Relaxed structures from a DFT study of C on P's site at the P core of the Lomer edge dislocation in GaP (F-43m)

They can include metastable forms and reference structures, such as a clean host or a free molecule. Learned potentials proposed many of the starting structures, and made any amorphous part.

The defect in the dipole's cell (CGa280P279, charge -1), relaxed in r2SCAN:
560
Lattice="19.1433 -19.3605 -1.9294 19.1434 19.3605 1.9258 0 0 15.4207" pbc="T T T"
Ga 19.169 -17.293 -0.001
P 17.367 -15.859 0
P 21.181 -15.913 -0.001
Ga 23.451 -11.762 0.017
Ga 19.653 -11.74 -0.005
Ga 15.945 -11.626 0.019
Ga 12.157 -11.498 0.001
P 25.474 -10.449 0.001
P 10.212 -10.253 0
P 14.086 -10.253 0.001
P 17.847 -10.278 0.046
P 21.559 -10.331 0.045
Ga 8.3 -6.413 0
Ga 12.13 -6.414 0.002
Ga 15.889 -6.307 0.016
Ga 23.435 -6.208 0.014
Ga 27.368 -6.128 0
Ga 31.317 -6.125 -0.002
P 10.213 -5.161 0
P 6.462 -5.023 0
P 13.965 -5.026 0
P 17.716 -4.897 0.031
P 21.429 -4.887 0.027
P 25.349 -4.774 -0.002
P 33.344 -4.77 -0.003
P 29.346 -4.657 -0.002
Ga 8.999 -1.185 -0.001
Ga 11.421 -1.191 -0.001
Ga 5.324 -0.787 0
Ga 15.097 -0.805 0
Ga 1.468 -0.71 0
Ga 18.947 -0.732 0.005
Ga 22.827 -0.684 -0.001
Ga 35.872 -0.665 -0.003
Ga 26.782 -0.578 -0.003
Ga 31.923 -0.571 -0.003
Ga 19.618 -6.42 0.269
P 18.787 -18.643 1.926
Ga 17.591 -14.491 1.926
Ga 21.385 -14.537 1.925
P 23.394 -13.189 1.925
P 19.541 -13.12 1.926
P 15.844 -12.98 1.926
Ga 10.228 -8.959 1.927
Ga 14.122 -8.957 1.926
Ga 25.42 -9.014 1.925
Ga 29.326 -9.031 1.925
Ga 18.069 -8.801 1.926
Ga 21.323 -8.794 1.924
P 8.284 -7.705 1.927
P 12.171 -7.708 1.926
P 16.014 -7.634 1.926
C 19.68 -7.596 1.925
P 23.451 -7.617 1.925
P 27.385 -7.566 1.925
Ga 10.21 -3.88 1.927
Ga 6.58 -3.713 1.927
Ga 13.843 -3.718 1.926
Ga 17.467 -3.519 1.926
Ga 21.292 -3.48 1.926
Ga 25.22 -3.377 1.925
Ga 33.478 -3.37 1.925
Ga 29.347 -3.223 1.925
P 8.453 -2.426 1.927
P 11.967 -2.429 1.927
P 4.919 -2.127 1.928
P 15.506 -2.136 1.926
P 19.283 -2.083 1.926
P 23.141 -2.042 1.926
P 35.557 -2.03 1.924
P 27.151 -1.929 1.925
P 31.55 -1.924 1.925
Ga 7.852 1.838 1.927
Ga 12.557 1.826 1.927
Ga 3.88 2.019 1.928
Ga 16.529 2.005 1.926
Ga 20.388 2.05 1.926
Ga 24.174 2.111 1.926
Ga 34.532 2.128 1.925
Ga 27.704 2.574 1.925
Ga 31.007 2.582 1.925
P 10.2 2.986 1.927
P 5.982 3.337 1.929
P 14.424 3.328 1.927
P 18.373 3.436 1.926
P 22.192 3.486 1.926
P 25.758 3.765 1.925
P 32.949 3.78 1.926
P 29.352 4.123 1.925
Ga 8.25 7.424 1.929
Ga 12.137 7.416 1.927
Ga 16.061 7.553 1.926
Ga 19.902 7.586 1.926
Ga 23.652 7.688 1.926
Ga 27.417 7.855 1.926
P 10.197 8.883 1.927
P 14.061 8.903 1.927
P 17.963 8.97 1.926
P 21.738 9.022 1.926
P 25.483 9.099 1.926
Ga 19.966 13.139 1.926
Ga 23.689 13.052 1.925
Ga 16.106 13.152 1.927
P 18.089 14.534 1.926
P 21.901 14.52 1.926
Ga 19.619 -6.423 3.581
Ga 23.45 -11.762 3.833
Ga 15.945 -11.626 3.834
P 25.474 -10.449 3.849
P 17.847 -10.278 3.807
P 21.558 -10.331 3.805
Ga 15.89 -6.306 3.837
Ga 23.434 -6.207 3.836
P 17.718 -4.898 3.82
P 21.427 -4.887 3.824
Ga 18.947 -0.732 3.847
Ga 19.169 -17.293 3.853
P 17.366 -15.859 3.852
P 21.181 -15.913 3.851
Ga 19.653 -11.74 3.856
Ga 12.157 -11.498 3.852
P 10.212 -10.253 3.854
P 14.086 -10.253 3.852
Ga 8.3 -6.413 3.854
Ga 12.13 -6.414 3.851
Ga 27.367 -6.127 3.85
Ga 31.317 -6.125 3.852
P 10.213 -5.162 3.853
P 6.463 -5.023 3.854
P 13.965 -5.027 3.853
P 25.349 -4.774 3.851
P 33.344 -4.77 3.852
P 29.346 -4.657 3.852
Ga 8.999 -1.185 3.854
Ga 11.421 -1.191 3.854
Ga 5.324 -0.787 3.855
Ga 15.097 -0.805 3.852
Ga 1.468 -0.71 3.855
Ga 22.828 -0.684 3.852
Ga 35.872 -0.665 3.852
Ga 26.782 -0.578 3.853
Ga 31.923 -0.571 3.852
P 7.424 0.518 3.855
P 12.994 0.511 3.854
P 3.518 0.668 3.855
P 16.897 0.659 3.853
P 20.768 0.704 3.852
P 24.654 0.777 3.854
P 34.047 0.791 3.852
P 28.234 1.293 3.853
P 30.475 1.299 3.853
Ga 10.197 4.453 3.854
Ga 6.137 4.727 3.854
Ga 14.259 4.711 3.854
Ga 18.16 4.802 3.854
Ga 21.975 4.847 3.854
Ga 25.661 5.089 3.853
Ga 33.053 5.107 3.852
Ga 29.355 5.371 3.853
P 8.238 5.974 3.855
P 12.162 5.969 3.854
P 16.15 6.156 3.854
P 20.014 6.217 3.854
P 23.722 6.362 3.853
P 27.418 6.571 3.853
P 31.286 6.577 3.852
Ga 14.064 10.336 3.854
Ga 17.957 10.361 3.854
Ga 21.737 10.363 3.853
Ga 25.498 10.394 3.853
P 16.023 11.747 3.854
P 23.615 11.735 3.853
P 12.128 11.796 3.854
P 19.868 11.769 3.853
Ga 18.273 15.911 3.854
Ga 22.094 15.879 3.853
P 20.273 17.297 3.853
P 19.692 -7.582 5.711
Ga 17.492 -3.533 5.744
Ga 21.266 -3.503 5.75
P 18.787 -18.643 5.78
Ga 17.585 -14.494 5.778
Ga 21.391 -14.54 5.778
P 23.391 -13.179 5.765
P 19.541 -13.128 5.775
P 15.849 -12.969 5.765
Ga 10.213 -8.961 5.782
Ga 14.081 -8.96 5.779
Ga 17.843 -8.998 5.766
Ga 21.576 -9.004 5.766
Ga 25.467 -9.02 5.777
Ga 29.342 -9.033 5.78
P 8.275 -7.704 5.782
P 12.146 -7.703 5.781
P 15.959 -7.624 5.773
P 23.518 -7.614 5.772
P 27.411 -7.564 5.779
Ga 10.212 -3.88 5.78
Ga 6.58 -3.713 5.782
Ga 13.845 -3.72 5.778
Ga 25.215 -3.38 5.776
Ga 33.478 -3.37 5.779
Ga 29.346 -3.225 5.779
P 8.454 -2.427 5.781
P 11.97 -2.43 5.782
P 15.52 -2.151 5.77
P 4.919 -2.127 5.782
P 19.286 -2.081 5.774
P 23.125 -2.062 5.769
P 35.557 -2.03 5.779
P 27.148 -1.931 5.78
P 31.549 -1.925 5.78
Ga 7.853 1.838 5.782
Ga 12.558 1.825 5.781
Ga 3.88 2.019 5.782
Ga 16.53 2.004 5.779
Ga 20.388 2.048 5.78
Ga 24.174 2.111 5.781
Ga 34.532 2.128 5.778
Ga 27.704 2.574 5.78
Ga 31.006 2.582 5.78
P 10.2 2.985 5.782
P 5.983 3.337 5.78
P 14.425 3.327 5.782
P 18.374 3.435 5.781
P 22.191 3.485 5.781
P 25.758 3.765 5.781
P 32.948 3.78 5.778
P 29.352 4.123 5.78
Ga 8.25 7.424 5.78
Ga 12.137 7.416 5.782
Ga 16.061 7.553 5.782
Ga 19.902 7.585 5.781
Ga 23.652 7.688 5.781
Ga 27.417 7.855 5.78
P 10.197 8.883 5.781
P 14.061 8.903 5.782
P 17.963 8.97 5.782
P 21.738 9.022 5.781
P 25.482 9.099 5.781
Ga 19.966 13.139 5.781
Ga 23.689 13.052 5.78
Ga 16.106 13.152 5.781
P 18.089 14.534 5.781
P 21.901 14.52 5.781
Ga 19.168 -17.293 7.707
P 17.365 -15.86 7.706
P 21.182 -15.913 7.705
Ga 19.655 -11.767 7.707
Ga 23.483 -11.8 7.705
Ga 15.916 -11.662 7.705
Ga 12.152 -11.501 7.708
P 25.486 -10.455 7.706
P 21.589 -10.384 7.705
P 10.208 -10.254 7.709
P 14.081 -10.256 7.707
P 17.824 -10.328 7.705
Ga 8.298 -6.412 7.709
Ga 12.123 -6.413 7.708
Ga 15.877 -6.317 7.702
Ga 19.594 -6.243 7.669
Ga 23.445 -6.22 7.701
Ga 27.373 -6.128 7.706
Ga 31.32 -6.126 7.707
P 10.209 -5.159 7.71
P 6.461 -5.022 7.71
P 13.96 -5.026 7.708
P 17.665 -4.851 7.701
P 21.466 -4.84 7.703
P 25.351 -4.776 7.706
P 33.346 -4.77 7.707
P 29.348 -4.657 7.707
Ga 9 -1.185 7.708
Ga 11.422 -1.192 7.709
Ga 5.324 -0.787 7.71
Ga 15.104 -0.812 7.7
Ga 1.468 -0.71 7.71
Ga 18.947 -0.735 7.703
Ga 22.824 -0.695 7.7
Ga 35.872 -0.665 7.707
Ga 26.781 -0.58 7.707
Ga 31.923 -0.571 7.707
P 7.425 0.517 7.709
P 12.999 0.507 7.706
P 3.518 0.669 7.709
P 16.899 0.657 7.706
P 20.769 0.7 7.706
P 24.649 0.769 7.705
P 34.047 0.791 7.706
P 28.234 1.292 7.707
P 30.475 1.299 7.707
Ga 10.197 4.452 7.709
Ga 6.135 4.73 7.703
Ga 14.26 4.71 7.709
Ga 18.161 4.801 7.709
Ga 21.975 4.846 7.709
Ga 25.661 5.087 7.709
Ga 33.058 5.112 7.7
Ga 29.356 5.371 7.707
P 8.238 5.975 7.707
P 12.163 5.969 7.709
P 16.15 6.155 7.709
P 20.015 6.216 7.709
P 23.722 6.361 7.708
P 27.418 6.57 7.708
P 31.287 6.578 7.706
Ga 14.07 10.335 7.709
Ga 17.959 10.361 7.709
Ga 21.736 10.363 7.708
Ga 25.492 10.393 7.708
P 16.026 11.747 7.709
P 23.612 11.735 7.708
P 12.137 11.797 7.709
P 19.868 11.769 7.709
Ga 18.273 15.911 7.709
Ga 22.094 15.879 7.708
P 20.274 17.297 7.708
P 18.787 -18.641 9.636
Ga 17.584 -14.501 9.636
Ga 21.393 -14.548 9.636
P 23.402 -13.197 9.635
P 19.541 -13.135 9.636
P 15.839 -12.986 9.636
Ga 10.21 -8.962 9.637
Ga 14.073 -8.965 9.637
Ga 17.829 -8.995 9.636
Ga 21.59 -9 9.636
Ga 25.476 -9.026 9.635
Ga 29.345 -9.034 9.635
P 8.274 -7.703 9.637
P 12.143 -7.703 9.637
P 15.95 -7.624 9.637
P 19.69 -7.586 9.637
P 23.527 -7.615 9.635
P 27.414 -7.565 9.635
Ga 10.209 -3.879 9.637
Ga 6.58 -3.712 9.637
Ga 13.842 -3.722 9.637
Ga 17.473 -3.503 9.636
Ga 21.282 -3.473 9.636
Ga 25.219 -3.381 9.635
Ga 33.478 -3.37 9.635
Ga 29.347 -3.224 9.635
P 8.453 -2.424 9.637
P 11.968 -2.43 9.637
P 4.919 -2.126 9.638
P 15.505 -2.14 9.636
P 19.287 -2.076 9.636
P 23.139 -2.047 9.636
P 35.557 -2.029 9.635
P 27.15 -1.931 9.636
P 31.55 -1.924 9.635
Ga 7.853 1.839 9.635
Ga 12.564 1.821 9.636
Ga 3.881 2.019 9.637
Ga 16.531 2.001 9.636
Ga 20.388 2.044 9.636
Ga 24.172 2.103 9.636
Ga 34.529 2.127 9.633
Ga 27.705 2.573 9.635
Ga 31.007 2.584 9.633
P 10.201 2.984 9.636
P 5.982 3.339 9.633
P 14.427 3.326 9.636
P 18.374 3.433 9.636
P 22.191 3.483 9.636
P 25.755 3.76 9.635
P 32.95 3.784 9.63
P 29.351 4.124 9.634
Ga 8.259 7.419 9.636
Ga 12.141 7.414 9.637
Ga 16.063 7.552 9.636
Ga 19.902 7.585 9.636
Ga 23.651 7.687 9.636
Ga 27.414 7.854 9.635
P 10.204 8.882 9.637
P 14.064 8.902 9.637
P 17.964 8.969 9.637
P 21.738 9.022 9.636
P 25.481 9.098 9.636
Ga 19.966 13.14 9.636
Ga 23.688 13.052 9.636
Ga 16.107 13.153 9.637
P 18.089 14.534 9.637
P 21.901 14.521 9.636
Ga 19.168 -17.293 11.565
P 17.365 -15.86 11.566
P 21.182 -15.913 11.566
Ga 19.655 -11.767 11.565
Ga 23.483 -11.8 11.566
Ga 15.916 -11.662 11.568
Ga 12.151 -11.501 11.565
P 25.486 -10.455 11.565
P 21.589 -10.384 11.565
P 10.208 -10.254 11.565
P 14.081 -10.256 11.566
P 17.823 -10.329 11.567
Ga 8.298 -6.413 11.565
Ga 12.123 -6.413 11.566
Ga 15.877 -6.317 11.572
Ga 19.594 -6.243 11.604
Ga 23.445 -6.22 11.57
Ga 27.373 -6.129 11.564
Ga 31.32 -6.126 11.563
P 10.209 -5.159 11.565
P 6.461 -5.022 11.565
P 13.96 -5.026 11.566
P 17.665 -4.851 11.572
P 21.465 -4.84 11.569
P 25.351 -4.776 11.564
P 33.345 -4.77 11.563
P 29.348 -4.656 11.563
Ga 8.999 -1.183 11.565
Ga 11.422 -1.191 11.565
Ga 5.324 -0.786 11.566
Ga 15.104 -0.812 11.572
Ga 1.468 -0.709 11.566
Ga 18.947 -0.734 11.569
Ga 22.824 -0.695 11.572
Ga 35.872 -0.663 11.562
Ga 26.782 -0.579 11.564
Ga 31.922 -0.57 11.563
P 7.424 0.521 11.565
P 12.999 0.507 11.567
P 3.518 0.67 11.566
P 16.899 0.657 11.566
P 20.769 0.7 11.566
P 24.65 0.77 11.567
P 34.046 0.793 11.562
P 28.236 1.293 11.563
P 30.478 1.302 11.563
Ga 10.2 4.451 11.564
Ga 6.144 4.719 11.565
Ga 14.261 4.71 11.564
Ga 18.161 4.801 11.563
Ga 21.975 4.845 11.563
Ga 25.66 5.087 11.562
Ga 33.048 5.101 11.562
Ga 29.354 5.37 11.563
P 8.242 5.972 11.564
P 12.164 5.968 11.564
P 16.151 6.155 11.564
P 20.015 6.216 11.563
P 23.721 6.36 11.563
P 27.417 6.569 11.562
P 31.285 6.576 11.562
Ga 14.071 10.335 11.564
Ga 17.959 10.36 11.564
Ga 21.735 10.363 11.563
Ga 25.492 10.393 11.563
P 16.027 11.747 11.564
P 23.611 11.735 11.563
P 12.139 11.797 11.564
P 19.868 11.769 11.564
Ga 18.273 15.911 11.564
Ga 22.093 15.88 11.564
P 20.273 17.298 11.564
P 18.787 -18.643 13.492
Ga 17.586 -14.494 13.494
Ga 21.391 -14.54 13.494
P 23.391 -13.179 13.506
P 19.541 -13.128 13.496
P 15.85 -12.969 13.509
Ga 10.213 -8.962 13.493
Ga 14.08 -8.96 13.494
Ga 17.842 -8.999 13.506
Ga 21.577 -9.005 13.504
Ga 25.468 -9.02 13.493
Ga 29.343 -9.033 13.491
P 8.275 -7.704 13.493
P 12.146 -7.704 13.493
P 15.958 -7.624 13.5
P 23.519 -7.615 13.499
P 27.411 -7.564 13.492
Ga 10.211 -3.879 13.494
Ga 6.58 -3.713 13.493
Ga 13.845 -3.72 13.495
Ga 17.491 -3.532 13.528
Ga 21.266 -3.502 13.521
Ga 25.216 -3.38 13.494
Ga 33.478 -3.37 13.49
Ga 29.346 -3.225 13.491
P 8.454 -2.425 13.492
P 11.969 -2.429 13.493
P 4.919 -2.127 13.493
P 15.519 -2.15 13.502
P 19.286 -2.081 13.498
P 23.126 -2.062 13.502
P 35.557 -2.029 13.49
P 27.148 -1.931 13.491
P 31.549 -1.924 13.49
Ga 7.852 1.84 13.495
Ga 12.558 1.826 13.492
Ga 3.881 2.019 13.494
Ga 16.53 2.004 13.493
Ga 20.388 2.048 13.492
Ga 24.174 2.111 13.491
Ga 34.53 2.128 13.491
Ga 27.705 2.574 13.49
Ga 31.008 2.584 13.493
P 10.201 2.986 13.493
P 5.982 3.34 13.497
P 14.425 3.327 13.492
P 18.374 3.435 13.492
P 22.192 3.486 13.491
P 25.758 3.765 13.49
P 32.95 3.784 13.495
P 29.352 4.124 13.491
Ga 8.259 7.418 13.493
Ga 12.141 7.414 13.492
Ga 16.063 7.552 13.492
Ga 19.902 7.585 13.491
Ga 23.651 7.687 13.49
Ga 27.414 7.853 13.49
P 10.204 8.882 13.492
P 14.064 8.902 13.492
P 17.964 8.969 13.492
P 21.738 9.021 13.491
P 25.481 9.098 13.491
Ga 19.966 13.14 13.492
Ga 23.688 13.052 13.491
Ga 16.107 13.152 13.492
P 18.089 14.534 13.492
P 21.901 14.521 13.491
P 19.693 -7.583 13.562
P 7.424 0.518 15.421
P 12.993 0.512 15.42
P 3.518 0.669 15.421
P 16.897 0.66 15.42
P 20.768 0.704 15.42
P 24.654 0.777 15.418
P 34.047 0.792 15.418
P 28.234 1.293 15.418
P 30.475 1.299 15.418
Ga 10.197 4.453 15.421
Ga 6.134 4.731 15.427
Ga 14.259 4.711 15.42
Ga 18.161 4.802 15.419
Ga 21.975 4.847 15.419
Ga 25.661 5.089 15.418
Ga 33.058 5.112 15.425
Ga 29.356 5.371 15.419
P 8.238 5.975 15.422
P 12.162 5.969 15.42
P 16.15 6.156 15.42
P 20.015 6.217 15.419
P 23.722 6.362 15.418
P 27.419 6.571 15.419
P 31.288 6.578 15.42
Ga 14.07 10.335 15.42
Ga 17.959 10.36 15.419
Ga 21.736 10.363 15.418
Ga 25.492 10.393 15.418
P 16.026 11.747 15.42
P 23.612 11.735 15.418
P 12.137 11.797 15.42
P 19.868 11.769 15.419
Ga 18.273 15.911 15.419
Ga 22.094 15.88 15.419
P 20.273 17.298 15.419
